{"compound": "In2O3 in the amorphous state", "system": "O atom (bonded to 3 In at 2.14 to 2.18 Å), quenched sample no. 1, free of defects", "method": "LAK on r2SCAN geometries", "remark": "such values missed their lab check; a learned potential made the glass", "¹⁷O C_Q [MHz]": 4.32}
{"compound": "amorphous In-Ga-Zn-O (In:Ga:Zn = 1:1:4)", "system": "O atom (bonded to 1 In, 1 Ga and 1 Zn at 1.81 to 2.11 Å), quenched sample no. 1, free of defects", "method": "r2SCAN", "remark": "such values missed their lab check; a learned potential made the glass", "¹⁷O C_Q [MHz]": 3.84, "quadrupole asymmetry parameter η": 0.83}
{"compound": "amorphous In-Ga-Zn-O (In:Ga:Zn = 5:1:6)", "system": "O atom (bonded to 3 In and 1 Zn; 3.68 Å from the defect) at an O vacancy (charge 0; the missing O was bonded to 3 In; nearest metals In at 1.3 Å, In at 2.2 Å, In at 3.0 Å, Zn at 3.3 Å and In at 3.3 Å)", "method": "LAK on r2SCAN geometries", "remark": "such values missed their lab check; a learned potential made the glass; includes a lasting rearrangement of the glass; the sign means little, as η is near 1", "¹⁷O C_Q [MHz]": 1.24}
{"compound": "amorphous In-Ga-Zn-O (In:Ga:Zn = 2:1:1)", "system": "O atom (bonded to 3 In and 1 Ga; 2.49 Å from the defect) at interstitial H (charge +1; as a hydroxyl; nearest metals In at 2.4 Å, In at 2.5 Å, Ga at 2.6 Å, In at 2.8 Å and In at 3.0 Å)", "method": "HSE06 on r2SCAN geometries", "remark": "such values missed their lab check; a learned potential made the glass", "¹⁷O C_Q [MHz]": -3.37}
{"compound": "amorphous In-Ga-Zn-O (In:Ga:Zn = 1:3:2)", "system": "O atom (bonded to 1 In, 1 Ga and 1 Zn at 1.85 to 2.17 Å), quenched sample no. 7, free of defects", "method": "r2SCAN", "remark": "such values missed their lab check; a learned potential made the glass", "¹⁷O C_Q [MHz]": 3.38, "quadrupole asymmetry parameter η": 0.35}
{"compound": "amorphous phase of InGaZnO4 (3 K/ps quench)", "system": "O atom (bonded to 1 In, 1 Ga and 1 Zn; 3.47 Å from the defect) at interstitial H (charge -1; as a hydroxyl; nearest metals Ga at 2.4 Å, Ga at 2.5 Å, Zn at 2.5 Å, Ga at 2.6 Å and In at 2.7 Å)", "method": "r2SCAN", "remark": "such values missed their lab check; a learned potential made the glass; metals trap two of the electrons, and in HSE06 such forms are almost never as stable as charge +1; includes a lasting rearrangement of the glass", "¹⁷O C_Q [MHz]": -4.62, "quadrupole asymmetry parameter η": 0.76}
{"compound": "amorphous In-Ga oxide (In:Ga = 1:1)", "system": "O atom (neighbours Ga at 1.85 Å (which has 6 O), Ga at 1.96 Å (5 O), In at 2.01 Å (5 O); 2.88 Å from the defect) at an O vacancy holding one H (charge -1; as H on metal; the missing O was bonded to 1 In and 2 Ga; nearest metals Ga at 1.9 Å, Ga at 2.1 Å, In at 2.2 Å, In at 3.5 Å and Ga at 3.7 Å)", "method": "r2SCAN", "remark": "such values missed their lab check; a learned potential made the glass; metals trap two of the electrons, and in HSE06 such forms are almost never as stable as charge +1", "¹⁷O C_Q [MHz]": 5.23, "quadrupole asymmetry parameter η": 0.25}
{"compound": "amorphous In-Ga-Zn-O (In:Ga:Zn = 1:3:6)", "system": "O atom (bonded to 1 In and 2 Ga at 1.83 to 2.13 Å), quenched sample no. 2, free of defects", "method": "r2SCAN", "remark": "such values missed their lab check; a learned potential made the glass", "¹⁷O C_Q [MHz]": 4.58, "quadrupole asymmetry parameter η": 0.78}
{"compound": "amorphous gallium-zinc oxide (5:1 Ga:Zn)", "system": "O atom (bonded to 3 Ga; 3.26 Å from the defect) at an O vacancy holding one H (charge -1; as H on metal; the missing O was bonded to 3 Ga; nearest metals Ga at 1.6 Å, Ga at 1.8 Å, Ga at 2.1 Å, Ga at 3.4 Å and Ga at 3.4 Å)", "method": "HSE06 on r2SCAN geometries", "remark": "such values missed their lab check; a learned potential made the glass; metals trap two of the electrons, and in HSE06 such forms are almost never as stable as charge +1", "¹⁷O C_Q [MHz]": 5.99}
{"compound": "amorphous In-Ga-Zn oxide (In:Ga:Zn = 3:1:1)", "system": "O atom (bonded to 1 In and 3 Zn at 1.98 to 2.17 Å), defect-free, quenched sample 4", "method": "r2SCAN", "remark": "such values missed their lab check; a learned potential made the glass", "¹⁷O C_Q [MHz]": 2.26, "quadrupole asymmetry parameter η": 0.35}
{"compound": "amorphous indium-gallium oxide (1:5 In:Ga)", "system": "O atom (bonded to 2 In and 1 Ga; 3.86 Å from the defect) at an O vacancy holding two H (charge +2; as one H on metal and a hydroxyl; the missing O was bonded to 1 In and 3 Ga; nearest metals Ga at 1.9 Å, Ga at 2.2 Å, Ga at 2.3 Å, In at 2.5 Å and Ga at 3.6 Å)", "method": "HSE06 on r2SCAN geometries", "remark": "such values missed their lab check; a learned potential made the glass", "¹⁷O C_Q [MHz]": 5.85}
{"compound": "amorphous In-Ga-Zn-O (In:Ga:Zn = 4:1:1)", "system": "O atom (bonded to 1 In, 1 Ga and 1 Zn; 3.22 Å from the defect) at an O vacancy (charge +2; the missing O was bonded to 3 In and 1 Ga; nearest metals In at 2.2 Å, In at 2.4 Å, Ga at 2.6 Å, In at 2.8 Å and In at 3.8 Å)", "method": "LAK on r2SCAN geometries", "remark": "such values missed their lab check; a learned potential made the glass", "¹⁷O C_Q [MHz]": 6.41}